DFT results

When a surface Al atom (bonded to 4 O and F, and to N of the adsorbate; 1.7 Å below the adsorbate-free surface's top heavy atom) beside intact adsorbed aniline on amorphous Al2O3 with 7.2 F atoms/nm² (surface coverage 0.90 nm⁻²) is calculated with r2SCAN ΔSCF on r2SCAN+rVV10 geometries (remark: its lab check passed, but had no case like this; one small patch, and a learned potential made the glass; the surface is metastable, as it has a lower form; its calibration, in a metal, may not carry over; a bond of the surface opens), the core-level Al 2p3/2 binding energy (from the vacuum level of the adsorbate-free surface, calibrated to one measured line) is 81.52 eV.